Computed values

| formula | system | functional | remark | result |
|---|---|---|---|---|
| Si(110) at 1 ML H coverage (one H on every top-layer Si) | PCl3 adsorbed, cell footprint 1.25 nm² | r2SCAN+rVV10 | not checked against measurements | ΔE_ads for the molecularly adsorbed state (negative = stable) -0.30 eV |
| AlN(0001) 2×2 (N adatoms, H-covered) | reaction Ga(CH3)3(g) + H* → Ga(CH3)2* + CH4(g) (exchange with a surface group; the molecule's C atom bonds to the surface group's H atom, and the rest of the molecule stays on the surface) at a surface N adatom, cell cross-section 1.00 nm² parallel to the surface | HSE06-D3(BJ)//r2SCAN+rVV10 | not checked against measurements; a higher saddle may lie on the way | activation barrier from the adsorbed state 1.59 eV; saddle-point energy relative to the separated reactants 0.39 eV; reverse reaction barrier relative to the adsorbed product state 1.72 eV |
| interstitial O in the subsurface of Ni/Si-terminated NiSi(111) | axes b < a < c, 1.3 O atoms/nm², most stable site up to 2.15 Å deep | rev-vdW-DF2 | a host atom moved far off its site; metastable, as a structure with a displaced host atom lies over 1 eV lower | largest atomic displacement in the host lattice 1.24 angstrom; host deformation energy 2.40 eV |
| alpha-CaF2 | calcium–fluorine divacancy (Va_Ca–Va_F), most stable geometry for each charge state | DD-r2SCAN | not checked against measurements | trap level E_t − E_v (1-/0) 3.58 eV; pressure coefficient of the energy separation from the VBM up to the (0/-1) level 26 meV/GPa; d[E_C − ε(0/-1)]/dP 45 meV/GPa |
| gaseous MoH(CO)3 | name: tricarbonylhydridomolybdenum | ωB97X-D3(BJ) | - | r(Mo-H) 1.771 angstrom; minimum Mo–C distance between central atom and ligand 1.922 angstrom; largest Mo–C separation between centre and ligand 1.980 angstrom; min ∠C-Mo-C 83 deg; widest C–Mo–C angle 92 deg; smallest C–Mo–H bond angle 80 deg |
| amorphous indium gallium zinc oxide with an atomic ratio of In:Ga:Zn = 1:3:2 | Ga atom (neighbours O at 1.80, 1.82 and 1.85 Å; H at 1.67 Å; nearest metal Ga at 2.83 Å; 1.67 Å from the defect) at an O vacancy holding one H (charge +1; as H on metal; the missing O was bonded to 2 Ga and 1 Zn; nearest metals Ga at 2.0 Å, Ga at 2.0 Å, Zn at 2.9 Å, Ga at 3.2 Å and Ga at 3.3 Å) | HSE06 ΔSCF on r2SCAN geometries | not checked against measurements; a learned potential made the glass; without the cell's charged background, about 0.2 eV higher per unit of positive charge | Ga 2p core-level shift (CLS) from the mean Ga binding energy in the pristine film 0.69 eV |
| 4H-SiC | substitutional Fe impurity at the Si site (Fe_Si), most stable geometry for each charge state | HSE | not checked against measurements | ε(0/-1) − E_VBM at ΔV/V = -1.5% (hydrostatic) 0.991 eV; ε(0/-1) − E_VBM at ΔV/V = +1.5% (hydrostatic) 0.928 eV; CTL (0/-1) referenced to the valence band edge, -2% in-plane biaxial strain on (001) 1.032 eV; CTL (0/-1) referenced to the valence band edge, +2% in-plane biaxial strain on (001) 0.736 eV; CTL (0/-1) from the valence band edge at -1% strain, [100] uniaxial loading, most favourable orientation 0.973 eV; CTL (0/-1) from the valence band edge at +1% strain, [100] uniaxial loading, most favourable orientation 0.943 eV |
| isolated neutral Y–Hf diatomic system | lowest of the calculated electronic states | scalar-relativistic r2SCAN | - | energy of the highest occupied orbital at an internuclear distance of 0.35 Å -3.48 eV; energy of the highest occupied orbital at an internuclear distance of 0.4 Å -4.05 eV; energy of the highest occupied orbital at an internuclear distance of 0.45 Å -4.76 eV; energy of the highest occupied orbital at an internuclear distance of 0.5 Å -5.12 eV; energy of the highest occupied orbital at an internuclear distance of 0.6 Å -5.28 eV; energy of the highest occupied orbital at an internuclear distance of 0.7 Å -4.95 eV |